Simulation summary

compound	symmetry	method	result
SrNpBr6	C2/m, #12	r2SCAN+rVV10	Np-projected spin moment magnitude from a calculation with spin-orbit coupling 2.81 Bohr magnetons; net spin magnetisation including spin-orbit coupling 2.88 μB per formula unit
SrUF6	Fm-3m, #225	r2SCAN+U	U-projected spin moment magnitude from a calculation with spin-orbit coupling 1.57 Bohr magnetons; net spin magnetisation including spin-orbit coupling 1.90 μB per formula unit
SrLaCrSnO6	Pc	r2SCAN+U	Cr-projected spin moment magnitude from a calculation with spin-orbit coupling 2.43 Bohr magnetons; net spin magnetisation including spin-orbit coupling 3.00 μB per formula unit
VCuAu	P4/nmm, #129	r2SCAN meta-GGA	V-projected spin moment magnitude from a calculation with spin-orbit coupling 1.27 Bohr magnetons
WCrIr6	P-6m2, #187	r2SCAN meta-GGA	Cr-projected spin moment magnitude from a calculation with spin-orbit coupling 2.31 Bohr magnetons; Ir-projected spin moment magnitude from a calculation with spin-orbit coupling 0.15 Bohr magnetons; net spin magnetisation including spin-orbit coupling 1.44 μB per formula unit
K3Sr2AmO6	C2/m	r2SCAN meta-GGA	Am-projected spin moment magnitude from a calculation with spin-orbit coupling 3.86 Bohr magnetons; net spin magnetisation including spin-orbit coupling 3.87 μB per formula unit
NiTeSe	Pmn21, #31	r2SCAN meta-GGA	Ni-projected spin moment magnitude from a calculation with spin-orbit coupling 1.02 Bohr magnetons
RaCaGdBiO6	C2/c	r2SCAN meta-GGA	Gd-projected spin moment magnitude from a calculation with spin-orbit coupling 6.79 Bohr magnetons
V5W(PO4)6	P1	r2SCAN+U	W-projected spin moment magnitude from a calculation with spin-orbit coupling 0.41 Bohr magnetons; net spin magnetisation including spin-orbit coupling 1.04 μB per formula unit
Rb4PaNp3Te8	R-3m	r2SCAN+rVV10	Pa-projected spin moment magnitude from a calculation with spin-orbit coupling 1.26 Bohr magnetons; Np-projected spin moment magnitude from a calculation with spin-orbit coupling 3.76 Bohr magnetons; net spin magnetisation including spin-orbit coupling 13.54 μB per formula unit
Ni4PdPt5	Pmmm, #47	r2SCAN meta-GGA	Ni-projected spin moment magnitude from a calculation with spin-orbit coupling 0.96 Bohr magnetons; Pd-projected spin moment magnitude from a calculation with spin-orbit coupling 0.19 Bohr magnetons; Pt-projected spin moment magnitude from a calculation with spin-orbit coupling 0.37 Bohr magnetons; net spin magnetisation including spin-orbit coupling 5.52 μB per formula unit
Fr2CoF5	Pmmm, #47	r2SCAN+U	Co-projected spin moment magnitude from a calculation with spin-orbit coupling 3.11 Bohr magnetons